When Ba2ZnSi3 (space group Fmmm) is calculated with r2SCAN, the Re εr at 633 nm wavelength is 10 and the optical dielectric constant (imaginary part, 633 nm) is 7.2. We ran r2SCAN on Ruddlesden–Popper Sr3Ti2O7 (space group I4/mmm) and found that its average Bader volume of Sr is 16.1 Å^3, its average Bader volume of Ti is 6.7 Å^3 and its average Bader volume of O is 13.3 Å^3. We ran r2SCAN on Ga3CoHf4 (space group #25) and found that its ρλ along the worst axis is 45.9 ×10⁻¹⁶ Ω m². We ran r2SCAN on Co2TbSi2 (space group #139) and found that its wavelength of the dip in R(λ) is 500 nm and its dip reflectance is 38 %.